Calculated properties

Pd3Au2CuSn2 in Pmm2 was studied in MACE-MPA-0 (machine-learned potential), where its K_0 equals 115 GPa.

Within DFT-PBE, Sc3LaO6 in R3 is found to have a K_0 of 146 GPa.

Within MACE-MPA-0+D3(BJ) (machine-learned potential), SnPtS4 in P2/m is found to have a K_0 of 51 GPa.

Within vdW-DF-cx, rock-salt PbTe is found to have a K_0 of 44 GPa. Experimentally, PbTe (Fm-3m) has a bulk modulus of 41 GPa (rock-salt).

Within DFT-PBE, rhombohedral KNbO3 is found to have a K_0 of 100 GPa. As measured, KNbO3 (orthorhombic, Amm2) has a bulk modulus of 143 GPa (300 K, isothermal, Murnaghan fit to 12 GPa, high-pressure X-ray diffraction).

Ru5Co3Al8 in Pmmm was studied in PET-OMat-S (machine-learned potential), where its K_0 equals 184 GPa.

Within DFT-PBE, Al2NP in P-4m2 (on the lattice of Ga2NP) is found to have a K_0 of 96 GPa.

Al2TaNbO8 in Cm was studied in DFT-PBEsol, where its K_0 equals 190 GPa.

AlGaSe3 in R32 was studied in DFT (LDA), where its K_0 equals 80 GPa.

Within PET-OMat-S (machine-learned potential), In3NAs2 in I-4m2 is found to have a K_0 of 62 GPa.

Within MACE-MPA-0 (machine-learned potential), CdZn6O7 in R3m is found to have a K_0 of 119 GPa.

Within DFT-PBE, BaCaO2 in P-6m2 is found to have a K_0 of 78 GPa.

Cd4HgS5 in I-4 was studied in MACE-MPA-0 (machine-learned potential), where its K_0 equals 51 GPa.

Within DFT (LDA), Ge3Si in P-4m2 is found to have a K_0 of 80 GPa.

Within DFT-PBE, rock-salt CdS is found to have a K_0 of 72 GPa. Experiment gives CdS (P63mc) a bulk modulus of 59 GPa.

Mg4SSeTe2 in P3m1 was studied in DFT-PBE, where its K_0 equals 40 GPa.

Mg2SnO4 in Pbam was studied in PET-OMat-S (machine-learned potential), where its K_0 equals 128 GPa.

rock-salt PbSe in Fm-3m was studied in DFT-r2SCAN, where its K_0 equals 54 GPa. As measured, it has a bulk modulus of 50 GPa.

SbTaO4 in Cmmm was studied in MACE-MPA-0+D3(BJ) (machine-learned potential), where its K_0 equals 158 GPa.

AlB5P6 in Cm was studied in GFN1-xTB (tight binding), where its K_0 equals 135 GPa.

Within rigid-ion Morse (force field), Mg2Zn3O5 in R3m is found to have a K_0 of 139 GPa.

Zr2InTe3 in P-3m1 was studied in PET-OMat-S (machine-learned potential), where its K_0 equals 41 GPa.

Within GFN1-xTB (tight binding), NbW3Se8 in P-6m2 is found to have a K_0 of 54 GPa.

Within MACE-MPA-0 (machine-learned potential), NbMo3C2N2 in P3m1 is found to have a K_0 of 378 GPa.

Within rigid-ion Morse (force field), CaZnO2 in P3m1 is found to have a K_0 of 92 GPa.

fcc Rh was studied in GFN1-xTB (tight binding), where its K_0 equals 192 GPa. In experiments on Rh (Fm-3m), the bulk modulus is 270 GPa (fcc, 293 K, adiabatic).

Within DFT (LDA), Ga2PAs in P3m1 is found to have a K_0 of 81 GPa.

Within PET-MAD-S 1.6 (machine-learned potential), In4V2O7 in P-3m1 is found to have a K_0 of 42 GPa.

BiAsSe2Te in R3m was studied in PET-OMAD-S+D3(BJ) (machine-learned potential), where its K_0 equals 52 GPa.

CdMgS2 in P3m1 was studied in PET-OMat-S (machine-learned potential), where its K_0 equals 54 GPa.

LiBeP in P4/nmm (fixed LiBeAs cell) was studied in PBE+D3(BJ), where its K_0 equals 46 GPa.

Ag2Cl in P-3m1 was studied in revPBE+D3(BJ), where its K_0 equals 69 GPa.